DFT results

When an F atom (bonded to 3 Pd of the surface; one of 2 alike) of reacted ClF3 (split into Cl (on Pd) and 3 × F (on Pd)) on clean (111) surface of palladium (adsorption density 0.95 nm⁻²) is calculated with PBEsol ΔSCF on r2SCAN+rVV10 geometries (remark: not checked against measurements; other products may be lower), the ΔE$_{B}$(F 1s) + Φ(adsorbate-free surface), relative to the average over 3 F bonded to Cl in gaseous ClF$_{3}$ is -5.73 eV.
When an N vacancy near the interface of SiO2 on the polar faces of Al0.25Ga0.75N (5.9 Å into the Al0.25Ga0.75N from interface 2, the N face, (000-1), of Al0.25Ga0.75N against SiO2, at a site bonded to 2 Al + 2 Ga) is calculated with r2SCAN meta-GGA (remark: one site in one model; the same calculation in HSE06 missed its lab check), the +1/0 CTL relative to the Al$_{0.25}$Ga$_{0.75}$N VBM is 2.62 eV.
When the ligand transfer F* + B(CH3)3 → CH3* + BF(CH3)2, which hands CH3 to a top Al atom (originally bonded to 2 O and 2 F) on fluorinated α-Al$_{2}$O$_{3}$(0001) with 10.2 F/nm² (surface unit cell of 1.37 nm²) is calculated with RPBE//r2SCAN+rVV10 (remark: r2SCAN+rVV10 missed its lab check on barriers; the starting site has a lower form), the E$_{a}$ from the adsorbed state is 0.44 eV, the energy of the TS referenced to the separated reactants is 0.94 eV and the reverse activation energy from the adsorbed products is 0.25 eV.
We ran HSE06-D3(BJ)//r2SCAN+rVV10 on the etch step (*Ge)SiI3 + I(g) → *Ge• + SiI4(g) (I• breaking the last Si-Ge back bond, from the Si side) on Ge(111) with one H on each top Ge atom (surface unit cell of 1.25 nm²) (remark: not checked against measurements; its electronic state is in doubt) and found that its energy of the desorbed gaseous product relative to its adsorbed state is 0.74 eV.
We ran r2SCAN meta-GGA on Ge-doped BP (F-43m, 6.7×10²⁰ cm⁻³, 1.56% of B sites substituted) (periodically repeated neutral dopants, lattice constants fixed at the undoped r2SCAN values) (remark: not checked against measurements) and found that its spin-orbit correction to the Fermi energy measured from the conduction band minimum of the undoped host with rigid bands at the same electron density is 0.000 eV.
When the band of the bend of OH bonded to Ga and In (the highest in wavenumber of 3 such; one mode per cell) at the reacting site after the step O-H* + O-AlCl2* → (O)2AlCl* + HCl (earlier: AlCl3 monomer binds at O-H and loses Cl as HCl) on amorphous InGaZnO4 with 6.9 OH per nm² (1.2 nm² cell) is calculated with DFT (PBEsol) (remark: such values missed their lab check in r2SCAN+rVV10; one small patch, and a learned potential made the glass; other bonds also changed, which the equation doesn't show; the product may have lower forms), the ω$_{harm}$ is 1242 cm-1.
We ran r2SCAN+rVV10 on the reaction S(g) → S(surface) on initially clean Si(100)-p(2×2) with buckled dimers after adsorption of 6.8 S atoms per nm² (surface unit cell of 1.18 nm²) (remark: this method missed its lab check on metals; a rebuilt layer, which a real surface needn't reach) and found that its coverage-averaged reaction energy, 0 → this coverage is -4.93 eV.
We ran RPBE on r2SCAN geometries on substitutional Pd on the Cu site in amorphous Cu$_{50}$Zr$_{50}$ (sample mean, one value per site) (remark: not checked against measurements; a learned potential made the glass) and found that its substitution energy relative to bulk Pd and bulk Cu is -0.89 eV.
When Cr on As's site in monoclinic As2Se3 (P21/c) (on the 4e site with 3 Se neighbours at a mean 2.42 Å) is calculated with r2SCAN+rVV10, the number of unpaired electrons per defect of charge 0 is 3, the number of unpaired electrons per defect of charge -1 is 4, the m$_{loc}$(Cr), q = 0, PAW-sphere projection is 2.88 Bohr magnetons and the m$_{loc}$(Cr), q = -1, PAW-sphere projection is 3.32 Bohr magnetons.
When the dissociation of adsorbed NH$_{3}$ into adsorbed NH$_{2}$ and H on CH$_{2}$CHCHCH$_{2}$-precovered Mo(110) (1.8 CH$_{2}$CHCHCH$_{2}$ per nm²) (1.12 nm² surface supercell) is calculated with rev-vdW-DF2 (remark: this method missed its lab check on clean surfaces' barriers; the layer has a lower arrangement that the search missed; any barrier to entering the layer is left out), the E$_{TS}$ relative to the gas-phase reactant is -0.24 eV.
When an ordered monolayer of the phosphonic acid C6H7O3P (R-PO(OH)2 → RPO3H* + ½ H2, R = phenyl) on clean RuAl(110) surface is calculated with optB88-vdW on rev-vdW-DF2 geometries (remark: not checked against measurements; r2SCAN+rVV10's magnetism here may be an artefact; a small difference, which magnifies errors; at one density or more, a ring has leant over, and binds through its carbons), the reaction energy per additional molecule as coverage goes from 3.19 to 3.99 nm⁻² (negative if favourable) is -2.9 eV.
We ran r2SCAN meta-GGA on a Zn atom (bonded to 4 O; 2.33 Å from the defect) at interstitial H (charge -1; as a hydroxyl; nearest metals Zn at 2.1 Å, Zn at 2.3 Å, Zn at 2.4 Å, In at 2.5 Å and In at 2.7 Å) in amorphous indium gallium zinc oxide with an atomic ratio of In:Ga:Zn = 2:1:3 (remark: not checked against measurements; a learned potential made the glass; the structure isn't a minimum in HSE06; metals trap two of the electrons, and in HSE06 such forms are almost never as stable as charge +1; includes a lasting rearrangement of the glass; without the cell's charged background, about 0.2 eV higher per unit of positive charge; with the core hole its sign may differ) and found that its Zn 1s binding energy shift in the initial-state approximation, relative to the Zn mean in the pristine film is 0.08 eV and its initial-state contribution to the Zn 1s binding energy shift, referenced to the same atom with no defect present is 0.01 eV.
We ran rev-vdW-DF2//r2SCAN+rVV10 on the reaction Zn(N2H4)* + 2 F* → Zn vacancy + ZnF2(N2H4)(g) at a top Zn atom (originally bonded to 5 F) on ZnF$_{2}$ (110) (surface unit cell of 1.65 nm²) (remark: not checked against measurements) and found that its energy to desorb the etch product is 4.25 eV.
We ran HSE06 hybrid DFT on a Si vacancy near the interface of Si2N2O on Si(001) (0.9 Å into the Si from interface 2, at a site bonded to 1 N + 1 O + 2 Si) (remark: one site in one model; one charge is only metastable; includes a wider rearrangement of the stack; the carrier is trapped on other atoms nearby; this method missed its lab check; includes rebonding) and found that its defect level for the vertical transition from charge -2 to -1, measured from the silicon valence band edge is 0.95 eV, its E(q = -1, geometry of q = -2) − E(q = -1, relaxed geometry) is 0.40 eV and its 1D configuration coordinate offset ΔQ, charge states -1/-2 is 8.9 amu^½ Å.
When the reaction Al(CH3)3* → Al(CH3)2* + CH3* on Al/Ni-terminated NiAl(110) precovered with 2.4 dmap per nm² (1.64 nm² cell, dmap: 1-dimethylamino-2-propoxide) is calculated with harmonic transition-state theory on optB88-vdW//rev-vdW-DF2 (remark: the same calculation in rev-vdW-DF2 missed its lab check on clean surfaces' barriers; the layer has a lower arrangement that the search missed; the saddle has no imaginary mode on a rigid slab; any barrier to entering the layer is left out), the base-10 logarithm of the reaction probability per incident gas molecule at 300 °C, if not blocked by the layer is -4.9.
When the surface reaction SiFCH$_{3}$(a) → CH$_{3}$(a) + SiF(a) on NiSi(010) terminated by both Ni and Si atoms (cell with b < a < c) is calculated with r2SCAN+rVV10//rev-vdW-DF2 (remark: not checked against measurements), the reaction energy for separately adsorbed reactants and products is -0.41 eV.
When the exit-channel complex of the gas-phase WO$_{2}$Cl$_{2}$ + SiCl$_{3}$ → WO$_{2}$Cl + SiCl$_{4}$ abstraction (spin-1/2 state) is calculated with PBE0-D3(BJ)//ωB97X-D3(BJ) (remark: not checked against measurements; strong spin-orbit coupling is left out), the ΔH(298 K) relative to separated reactants is -20.7 kJ mol⁻¹.
We ran r2SCAN meta-GGA on the Hf–C complex (Hf$_{\mathrm{Si}}$–C$_{\mathrm{Si}}$) in beta-Si$_{3}$N$_{4}$ (P6$_{3}$/m) (in the q = -2 charge state) (remark: such values missed their lab check) and found that its defect-induced change in the 1s binding energy of one nitrogen atom 1.0 Å from the center of the defect (initial-state model, relative to the perfect crystal) is -0.21 eV, its defect-induced change in the 1s binding energy of one nitrogen atom 2.0 Å from the center of the defect (initial-state model, relative to the perfect crystal) is -0.30 eV, its defect-induced change in the 1s binding energy of one nitrogen atom 2.2 Å from the center of the defect (initial-state model, relative to the perfect crystal) is -1.58 eV, its defect-induced change in the 1s binding energy of one nitrogen atom 2.5 Å from the center of the defect (initial-state model, relative to the perfect crystal) is -3.35 eV, its defect-induced change in the 2p binding energy of one silicon atom 2.7 Å from the center of the defect (initial-state model, relative to the perfect crystal) is -1.09 eV and its defect-induced change in the 2p binding energy of one silicon atom 2.8 Å from the center of the defect (initial-state model, relative to the perfect crystal) is -0.65 eV.
When the post-reactive complex for Al(CH$_{3}$)$_{2}$Cl + SiH$_{2}$I$_{2}$ → Al(CH$_{3}$)$_{2}$I + SiH$_{2}$ClI (ligand exchange, gas phase) (S = 0) is calculated with r2SCAN-D4//ωB97X-D3(BJ) (remark: not checked against measurements), the ΔH(298 K) relative to separated reactants is -28.8 kJ mol⁻¹.
When the dissociation of adsorbed CH$_{3}$CH$_{2}$OH into adsorbed CH$_{3}$CHOH and H on PF$_{3}$-precovered Ir(111) (2.9 PF$_{3}$ per nm²) (1.03 nm² surface supercell) is calculated with optB88-vdW//rev-vdW-DF2 (remark: the same calculation in rev-vdW-DF2 missed its lab check on clean surfaces' barriers), the E$_{a}$ from the adsorbed reactant is 0.75 eV, the activation energy of the reverse reaction from the separately adsorbed products is 0.96 eV and the TS energy shift, covered minus clean surface, gas-referenced is -0.10 eV.
When the vacancy–vacancy complex (V$_{\mathrm{O}}$–V$_{\mathrm{Hf}}$) in m-HfO$_{2}$ (oxygen site having 3 hafnium neighbours, mean distance 2.08 Å, excess of spin-up over spin-down worth 1 μB at charge -1 and 0 μB at charge -2) is calculated with HISS (remark: one charge is never the lowest (negative U)), the mass-weighted lattice relaxation ΔQ between the -1 and -2 charge states is 3.46 amu^½ Å and the largest atomic displacement between the -1 and -2 charge states is 0.33 angstrom.
When perovskite SrTiO$_{3}$:Ba,Zr (4 Ba_Sr + 4 Zr_Ti per 8 f.u.) (single quasirandom configuration, fully relaxed at zero pressure) is calculated with DFT-LDA (remark: not checked against measurements), the total energy relative to the perovskite end members (0.5 SrTiO$_{3}$ + 0.5 BaZrO$_{3}$) is 161.6 meV per formula unit.
When MoTe$_{2}$ (2H polytype, P63/mmc) containing 4.1×10²⁰ V atoms per cm³ on 3.12% of its Mo lattice sites (layered bulk, neutral dopants in a periodic supercell, undoped r2SCAN+rVV10 lattice parameters, without SOC) is calculated with r2SCAN on r2SCAN+rVV10 geometries (remark: not checked against measurements), the local spin moment m_V is 0.08 Bohr magnetons and the spin moment on the atoms adjacent to V is -0.02 Bohr magnetons.
We ran HISS on interstitial hydrogen close to the interface of SiO$_{2}$ with the (11$\bar{2}$0) face of 4H-SiC (1.8 Å from interface 1 in a-SiO$_{2}$, bonded to 1 O for q = +1 and to 1 O for q = -1) (remark: one site in one model; shallow levels aren't counted; its rebonding leaves an atom further out short of a bond; the defect moves or rebonds away from this site; the H stays a proton, with its electrons on the stack's own atoms; its depth differs with its charge) and found that its equilibrium defect charge at E$_{F}$ − E$_{V}$ = 0, referenced to the 4H-SiC valence band is 1 e and its q at E$_{F}$ = E$_{CBM}$ (4H-SiC) is -1 e.
We ran optB88-vdW//rev-vdW-DF2 on the elementary step AlH(CH$_{3}$)$_{2}$Cl(ads) + Cu(ads) → Al(CH$_{3}$)$_{2}$Cl(ads) + CuH(ads) on θ-CuAl$_{2}$(101) (Al/Cu termination) (remark: this method puts whole depositions too far uphill; a bond is so stretched that an adsorbate may be little more than its pieces) and found that its reaction energy for separately adsorbed reactants and products is -0.05 eV.
We ran HSE06 on r2SCAN geometries on an O atom (bonded to 1 In, 1 Ga and 1 Zn; 3.16 Å from the defect) at interstitial H (charge -1; as H on metal; nearest metals Zn at 1.6 Å, Zn at 1.8 Å, Zn at 2.9 Å, In at 3.3 Å and Ga at 3.5 Å) in amorphous indium gallium zinc oxide with an atomic ratio of In:Ga:Zn = 1:2:1 (remark: such values missed their lab check; a learned potential made the glass; usually not the lowest form at this charge; includes a lasting rearrangement of the glass) and found that its NQCC C_Q for ¹⁷O is 5.69 MHz.
When an O atom (bonded to 2 Ga and 1 Zn; 2.47 Å from the defect) at interstitial H (charge -1; as H on metal; nearest metals Ga at 1.6 Å, Zn at 2.1 Å, Ga at 2.3 Å, Ga at 2.9 Å and Ga at 3.1 Å) in amorphous Ga-Zn oxide (Ga:Zn = 2:1) is calculated with HSE06 on r2SCAN geometries (remark: such values missed their lab check; a learned potential made the glass; usually not the lowest form at this charge; includes a lasting rearrangement of the glass), the NQCC C_Q for ¹⁷O is 5.63 MHz.
When Ar diffusing interstitially in cubic Al (Fm$\bar{3}$m) (Ar_Al at rest (Al ejected), p(Ar) = 1 bar, infinite dilution, compound formation suppressed) is calculated with RPBE + harmonic transition-state theory on rescaled r2SCAN geometries and vibrations (remark: not checked against measurements; the small cell strains the interstitial, raising its energy; the small cell strains the saddle, raising its energy; reaching this path from the most stable site may cost more), the base-10 logarithm of the permeability in atoms per meter per second at 100 °C is -97.2, the base-10 logarithm of the permeability in atoms per meter per second at 400 °C is -46.6 and the base-10 logarithm of the permeability in atoms per meter per second at 800 °C is -23.1.
We ran DFT (PBEsol) on an individual B atom on the (100) surface of Rh (remark: the same calculation in r2SCAN+rVV10 missed its lab check on barriers; the saddle lies beneath the surface) and found that its lowest-barrier direction's hop activation energy is 1.384 eV.
We ran DFT (PBEsol) on the band of the bend of CH bonded to two C and Ru (mixed with the C-C stretch of CH bonded to two C and Ru; the 3rd highest in wavenumber of 6 such; 2 modes per cell) at the reacting site after the step RuCp2 → Ru(C5H5)* + C5H5* on clean (110) surface of tantalum (1.2 nm² supercell) (remark: not checked against measurements; the product may have lower forms) and found that its infrared intensity I$_{⊥}$ (per cell, field perpendicular to the surface plane) is 0.1 km/mol.
We ran harmonic transition-state theory on r2SCAN+rVV10//rev-vdW-DF2 on cyclo[CH(SiH$_{3}$)CHCHCHCH]* → Cp(ads) + SiH$_{3}$* on the Si-terminated (110) surface of Mo$_{5}$Si$_{3}$ (remark: the same calculation in rev-vdW-DF2 missed its lab check on barriers; it probably has a faster way to split) and found that its log10 of the forward rate coefficient in s⁻¹ at 200 °C is 1.5, its log10 of the forward rate coefficient in s⁻¹ at 300 °C is 3.6, its log10 of the forward rate coefficient in s⁻¹ at 400 °C is 5.2, its log10(k$_{rev}$/s⁻¹) at 300 °C, per site at unit coverages is 0.5 and its log10 γ at 300 °C, γ = reaction probability per gas-surface collision is 0.0.
When C substituting for Si at the coincidence interface of tetragonal WSi$_{2}$(110) with Ta-terminated WC-type TaN(0001) (A = 0.71 nm² per solute, coincidence lattice of 4:9 surface meshes, azimuthal rotation 0.2°, TaN strained by 3.1% and 2.3%) is calculated with DFT (PBEsol) (remark: the same calculation in r2SCAN missed its lab check; an idealized interface, with no sites tried inside the TaN; the conductor would break within itself first), the Rice-Wang change in cleavage work per impurity atom (negative when embrittling), impurity left on the WSi$_{2}$ side of the cleaved interface is 0.77 eV.